Computed values

hydroxylated α-quartz SiO2(0001) (9.7 geminal OH/nm²), N atom (in C8H26N4Sn; bonded to H, 2 C and Sn) of reacted Sn(NMe2)4 (turned into C8H26N4Sn (with H2 from the slab, on O)), surface coverage 0.70 nm⁻² | r2SCAN ΔSCF on r2SCAN+rVV10 geometries (remark: not checked against measurements; other products may be lower) | core-level N 1s binding-energy shift (relative to N bonded to 2 C and Sn in gaseous Sn(NMe2)4) 2.89 eV | initial-state part of the N 1s shift (relative to N bonded to 2 C and Sn in gaseous Sn(NMe2)4) 3.22 eV | final-state (screening) part of the N 1s shift (relative to N bonded to 2 C and Sn in gaseous Sn(NMe2)4) -0.33 eV